Calculated properties

Crystal & System & Theory & Remark & Diffusion barrier at -1.5% volume change under isotropic (hydrostatic) strain [eV] & Diffusion barrier at +1.5% volume change under isotropic (hydrostatic) strain [eV] & E$_{m}$ at -2% biaxial (001) in-plane strain, most favourable orientation [eV] & E$_{m}$ at +2% biaxial (001) in-plane strain, most favourable orientation [eV] & Migration energy at -1% strain under uniaxial stress along [110], most favorable orientation [eV] & Migration energy at +1% strain under uniaxial stress along [110], most favorable orientation [eV] \\
\hline
C-type scandium oxide & migration of the As interstitial, path: the lowest for long-range travel, charge -1 & r²SCAN & a rival form or path lies close; not checked against measurements & 1.257 & 1.122 & 1.265 & 0.921 & 1.202 & 1.164 \\